{"formula": "ordered In0.25Ga0.5Al0.25Sb0.5As0.5", "sg": "No. 8", "case": "-3% uniaxial strain along [001], other dimensions held", "xc": "GGA-PBEsol", "strain energy per atom [meV atom⁻¹]": 8.291, "σ_uniaxial (tensile > 0) [GPa]": -3.344}
{"formula": "MgGe2O5", "sg": "No. 63", "xc": "GGA-PBEsol", "remark": "doubtful", "hole effective mass mh* harmonically averaged over directions [m_0]": 2.150}
{"formula": "Hf2Si", "sg": "I4/mcm", "xc": "HSE", "N(E) within ~0.2 eV of EF [states/eV per atom]": 0.338}
{"formula": "ordered CaS0.25Se0.75", "sg": "No. 65", "xc": "GGA-PBEsol", "softest optical mode frequency at q = 0 (negative if unstable) [1/cm]": 87.34, "ε∞ (isotropic average)": 5.691, "n_avg (long-wavelength limit, mean over directions)": 2.386}
{"formula": "Sc3SnC", "sg": "No. 221", "xc": "MS0", "N(E) within ~0.2 eV of EF [states/eV per atom]": 0.485}
{"formula": "B4Al3Sb4As3", "sg": "No. 160", "xc": "MACE-MPA-0 (machine-learned potential)", "V/N [Å³ per atom]": 21}
{"formula": "cesium tin trichloride", "sg": "No. 62", "xc": "PET-OMAD-S+D3(BJ) (machine-learned potential)", "Debye temperature ΘD from the average sound velocity [K]": 170.2}
{"formula": "ordered Hf0.5Ti0.5GeO4", "sg": "No. 82", "case": "at 8 GPa", "xc": "GGA-PBEsol", "remark": "without LO-TO splitting", "highest-frequency Γ mode without LO–TO splitting [1/cm]": 809}
{"formula": "ordered ZnS0.2Te0.8", "sg": "No. 119", "xc": "PET-OMAD-S (machine-learned potential)", "bulk modulus B [GPa]": 53}
{"formula": "AgNiZn2", "sg": "No. 123", "xc": "PET-OMat-S (machine-learned potential)", "single-crystal elastic constant C44 [GPa]": 63.57, "Hill-averaged Poisson ratio": 0.356, "vL (polycrystal) [km/s]": 4.312, "transverse elastic wave velocity in the polycrystal [km/s]": 2.038, "Debye temperature ΘD from the average sound velocity [K]": 283.2}
{"formula": "MgCd3Hg2Se2Te4", "sg": "No. 1", "xc": "DFT-LDA", "remark": "doubtful: it includes the strain energy of another functional's geometry", "ΔEf [eV atom⁻¹]": -0.4}
{"formula": "AgGa3", "sg": "P4/mmm", "xc": "WC", "remark": "doubtful", "mean carrier speed at the Fermi energy [10⁵ m/s]": 10.12}